compound, symmetry, case, method, remark, result, expt.
Li2PtF6, #136, "(001) biaxial strain, ε = +2%", DFT-PBE, -, strain energy E_s 2.736 meV atom⁻¹; half-trace of the in-plane stress tensor (compression negative) 1.781 GPa, -
W3MoSe6Te2, #187, -, rev-vdW-DF2, -, heat of formation -0.44 eV atom⁻¹, -
Pd5Ge2Si3, #12, -, DFT-PBEsol, without LO-TO splitting, ω_max(Γ) 382 cm^-1, -
AsAlNSb, P3m1, -, DFT-PBEsol, doubtful, ⟨v_F⟩ 6.271 10⁵ m/s, -
ErSc, #187, -, PET-OMat-S (machine-learned potential), -, lowest Γ-point phonon frequency excluding acoustic modes (imaginary reported as negative) 101.3 cm^-1, -
InGaAl2N4, P-42m, -, RPBE, -, heat of formation -0.58 eV atom⁻¹, -
Al2PAs, #160, uniaxial strain ε = -0.5% along [1-100], HSE06@PBE, -, calculated minimum direct band gap 2.978 eV, -
Mg3Cd2O5, #139, -, LAK, -, directionally averaged hole effective mass (harmonic mean) 0.728 m_e, -
Ga5Al5C6As2, #156, -, DFT-PBEsol, -, volume 14.1 Å³/atom, -
Ca6PAs3, #166, -, DFT-PBEsol, -, compression modulus 40 GPa, -
YScB2O6, #148, "(0001) biaxial strain, ε = +1%", DFT-r2SCAN, -, effective mass of electrons 1.65 m_e, -
Fe4Co, #69, "under biaxial strain of +2% in the (001) plane, other dimensions fixed", DFT-PBEsol, doubtful, N(E) within ~0.2 eV of E_F 0.749 states/eV per atom; strain energy E_s 11.55 meV atom⁻¹, -
karrooite (MgTi2O5), #63, "(100) biaxial strain, ε = +2%", DFT-r2SCAN, -, strain energy E_s 6.950 meV atom⁻¹; half-trace of the in-plane stress tensor (compression negative) 5.045 GPa, -
CdPbSeTe, #156, in the CdHgSeTe lattice, SCAN, doubtful: so small a gap may close between the k-points, calculated energy band gap 0.08 eV, -
MgHgCrF6, #102, -, PBE+U, -, total magnetic moment per atom 0.44 μ_B/atom, -
CuCo2Ni, #25, -, PET-OMat-S (machine-learned potential), -, volume 11.1 Å³/atom, -
MgLiP, #62, -, MACE-MPA-0 (machine-learned potential), -, heat of formation -0.68 eV atom⁻¹, -
topaz-type Al2GeO4F2, -, -, r2SCAN+rVV10, doubtful: it includes the strain energy of another functional's geometry, heat of formation -3.09 eV atom⁻¹, -
SiGe11, #156, uniaxial strain ε = -1.5% along [11-20], DFT-PBE, -, strain energy E_s 2.084 meV atom⁻¹; uniaxial stress (tension positive) -1.848 GPa, -
Pt2Sb, P4/nmm, -, DFT-PBE, -, heat of formation -0.19 eV atom⁻¹, -
KYPdO3, #44, -, revPBE, -, directionally averaged hole effective mass (harmonic mean) 2.061 m_e, -
NbTaN2, #164, -, DFT-PBEsol, -, N(E) within ~0.2 eV of E_F 0.261 states/eV per atom; ⟨v_F⟩ 4.686 10⁵ m/s; polycrystalline shear modulus in the Voigt-Reuss-Hill approximation 204.9 GPa; E_VRH 512.3 GPa; stiffness matrix element C11 525.9 GPa; stiffness matrix element C12 281.9 GPa, -
TiNb2TaC4, P2/m, -, PET-MAD-S 1.6 (machine-learned potential), -, heat of formation -0.82 eV atom⁻¹, -
Ga4TeSe3, #156, uniaxial strain ε = -1.5% along [1-100], PBE+D3(BJ), -, unit cell dimension a 3.818 angstrom; c-axis lattice parameter 32.27 angstrom; density ρ 5.195 g/cm³; average distance from each atom to its closest neighbor 2.485 angstrom; shortest Ga–X distance (X in the first shell) 2.443 angstrom; largest Ga–ligand distance in the first coordination shell 2.618 angstrom, -
SnHfO3, #148, "(0001) biaxial strain, ε = -1.5%", PBE0@PBE, -, calculated energy band gap 3.68 eV, -
In2MgPb, P63/mmc, -, MACE-MPA-0 (machine-learned potential), -, volume 29.5 Å³/atom, -
K2TiWO6, #123, -, SevenNet-0 (machine-learned potential), -, polycrystalline shear modulus in the Voigt-Reuss-Hill approximation 102.6 GPa; E_VRH 253.4 GPa; stiffness matrix element C11 381.6 GPa; stiffness matrix element C12 81.38 GPa; stiffness matrix element C13 66.59 GPa; stiffness matrix element C33 265.4 GPa, -
Sr3Hf2NbO9, #164, -, SevenNet-0 (machine-learned potential), -, volume 14.0 Å³/atom, -
monoclinic HfO2, -, -, SevenNet-l3i5+D3(BJ) (machine-learned potential), -, heat of formation -3.63 eV atom⁻¹, "formation enthalpy = -1144.7 kJ/mol, or -3.9547 eV/atom (monoclinic, 298 K)"
In2Ga2AlSb5, #160, "(0001) biaxial strain, ε = +1.5%", DFT-r2SCAN, without LO-TO splitting, ω_max(Γ) 313 cm^-1, -
In2GaAl3N6, #159, -, DFT-PBE, -, directionally averaged hole effective mass (harmonic mean) 0.482 m_e; energy relative to the P31m ordering with 67% unlike pairs 8.675 meV atom⁻¹, -
HfSi2N4, #6, -, GFN1-xTB (tight binding), -, volume 12.9 Å³/atom, -